DFT results

FeMnNi5Pt (Immm, no. 71)
functional: MACE-MPA-0 (machine-learned potential)
formation energy: -0.2 eV per atom

AuNiS2 (R-3m, no. 166)
functional: GGA-PBEsol
DOS near E_F (about ±0.4 eV): 0.565 states/eV per atom

SrZnNF (P4/nmm)
functional: TPSS
formation energy: -1.6 eV per atom

4H-carborundum (P6_3mc, no. 186)
functional: GFN1-xTB (tight binding)
energy difference ΔE with respect to the R3m phase: 8.07 meV/atom

ordered Ga0.5Al0.5P0.5As0.5 (R3m, no. 160), -0.5% (11-20) biaxial strain
functional: GGA-PBEsol
remark: doubtful
average high-frequency dielectric constant: 10.45
orientationally averaged refractive index in the long-wavelength limit: 3.232

CoFeTiO5 (Cm)
functional: HSE06
remark: doubtful: the run may have ended in a false, metastable or unconverged electronic or spin state
largest atomic spin magnetic moment: 0.893 μB

gadolinium scandium oxide (P3m1, no. 156)
functional: GGA-PBE
lowest Γ-point phonon frequency excluding acoustic modes (imaginary reported as negative): 130.8 cm-1

In2S5Zn2, sheet, +3% equibiaxial in-plane strain
functional: SCAN
computed bandgap: 0.0 eV

NiRu (R-3m, no. 166)
functional: GGA-PBE
DOS near E_F (about ±0.2 eV): 1.380 states/eV per atom
Fermi velocity averaged over the Fermi surface: 3.578 10⁵ m/s

ordered W0.5Mo0.5Se2, sheet, +2% equibiaxial in-plane strain
functional: GFN1-xTB (tight binding)
electron effective mass m*: 0.52 m₀

ClPZr (P3m1, no. 156)
functional: PBE+D3(BJ)
bulk modulus K: 34 GPa

Zr2Al3C4 (P63/mmc)
functional: r²SCAN
DOS near E_F (about ±0.4 eV): 0.105 states/eV per atom

Pb2Sn4SSe5 (Cm), -1.5% uniaxial strain along [001], other dimensions held
functional: HSE06@PBE
remark: doubtful: the step to a band edge, which was taken from another method's bands, may not hold here
computed bandgap: 0.3 eV

BiCl3, sheet, -1.2% biaxial strain in its plane
functional: HSE06@PBE
conduction band minimum below the vacuum level: 3.9 eV

ordered Sn0.125Ge0.125Si0.75O2 (C2, no. 5), +1% (010) biaxial strain
functional: GGA-PBEsol
largest O–ligand distance in the first coordination shell: 1.768 Å
strain along the (010) plane normal: -0.128 %

HgV2P4O14 (P-1), -1% biaxial strain in the (010) plane
functional: r²SCAN
largest V–ligand distance in the first coordination shell: 2.079 Å